Computed values

1. Ru7Ni3 (C2/m): DFT (PBEsol) (remark: without LO-TO splitting) highest optical phonon frequency at Γ 240 1/cm
2. cubic VFe3 (Pm-3n, no. 223): PET-OMat-S (machine-learned potential) (remark: without LO-TO splitting) highest optical phonon frequency at Γ 348 1/cm